Calculated properties

[B3LYP-D4/C-PCM] first transition state in the aqueous cleavage of the Si-Si bond of Si(OH)3-SiH3 (a cluster model of silicon) by HF2⁻, 2 further explicit waters, etchant at 1 mol/L, associative path; at this point: Si-F forms: Si(central)–Si(leaving) bond length = 2.331 Å, modulus of the imaginary frequency ωi = 119 cm^-1, internuclear distance of the nascent Si–F bond = 2.230 Å, bond angle between the attacking and departing groups = 75 °
[B3LYP-D4/C-PCM] third transition state in the aqueous cleavage of the Si-Si bond of SiH(OH)-SiH2 in the ring SiH(OH)(SiH2)4 (a cluster model of amorphous silicon) by F⁻, 3 further explicit waters, etchant at 1 mol/L, associative path; at this point: H transfer: Si(central)–Si(leaving) bond length = 4.068 Å, modulus of the imaginary frequency ωi = 896 cm^-1
[B3LYP-D4/C-PCM] second transition state in the aqueous cleavage of the Si-Si bond of SiH-Si across the dimer of a nine-atom cage cut from Si(100) and capped with H (a cluster model of silicon) by HF, 3 further explicit waters, etchant at 1 mol/L, direct path with no adduct; at this point: H transfer: Si(central)–Si(leaving) bond length = 5.023 Å, modulus of the imaginary frequency ωi = 533 cm^-1
[B3LYP-D4/C-PCM] third transition state in the aqueous cleavage of the Si-Si bond of Si(SiH3)(OH)2-SiH3 (a cluster model of silicon) by water (helped by F⁻), 3 further explicit waters, etchant at 1 mol/L, associative path; at this point: 2 H transfers: Si(central)–Si(leaving) bond length = 4.167 Å, modulus of the imaginary frequency ωi = 943 cm^-1
[B3LYP-D4/C-PCM] second transition state in the aqueous cleavage of the Si-Si bond of Si(SiH3)(CH3)(OH)-SiH3 (a cluster model of silicon with carbon) by water, 3 further explicit waters, in pure water, direct path with no adduct; at this point: 2 H transfers: Si(central)–Si(leaving) bond length = 4.133 Å, modulus of the imaginary frequency ωi = 784 cm^-1
[B3LYP-D4/C-PCM] third transition state in the aqueous cleavage of the Si-Si bond of Si(OH)3-SiH2OH (a cluster model of silicon) by HF2⁻, 3 further explicit waters, etchant at 1 mol/L, associative path; at this point: 2 H transfers: Si(central)–Si(leaving) bond length = 3.977 Å, modulus of the imaginary frequency ωi = 1048 cm^-1
[B3LYP-D4/C-PCM] the third transition state in the aqueous cleavage of the Si-Si bond of Si(OH)F-Si on an edge of a ten-atom cage cut from silicon and capped with H, as on a (100) face (a cluster model of silicon) by HF, 3 further explicit waters, etchant at 1 mol/L, associative path; at this point: 2 H transfers: Si(central)–Si(leaving) bond length = 4.173 Å, modulus of the imaginary frequency ωi = 668 cm^-1
[B3LYP-D4/C-PCM] second intermediate in the aqueous oxidation of the Si-Si bond of SiHF2-SiH3 (a cluster model of silicon) by HO2⁻, 3 further explicit waters, etchant at 1 mol/L, multistep oxidation; at this point: with the bond whole: Si(central)–Si(leaving) bond length = 2.359 Å